DFT results

HF₂⁻-induced Ga–O cleavage of the anionic gallium silicate cluster model [Ga(OH)₃-OSi(OH)₃]⁻ in water, 3 further explicit waters, etchant at 1 mol/L, a path on which the metal first binds the new group | PBE0-D3(BJ)/SMD//B3LYP-D4 (remark: this method missed its lab check; continuum solvation is poor at so high a charge; includes the metal's uptake of water; the metal may hold too few waters; forms with a further bridge, which can be much lower, were left out) | Gibbs energy of the third transition state relative to the separated reactants (Ga-O breaks, 25 °C) 31.8 kJ/mol
the aqueous cleavage of the Si-Sb bond of SiF3-SbH2 (a cluster model of antimony-doped silicon) by HF2⁻, 3 further explicit waters, etchant at 1 mol/L, associative path | r²SCAN-D4/SMD//B3LYP-D4 (remark: this method missed its lab check; the vibrations don't confirm a saddle) | Gibbs energy of the third transition state relative to the separated reactants (Si-Sb breaks, 25 °C) -1.7 kJ/mol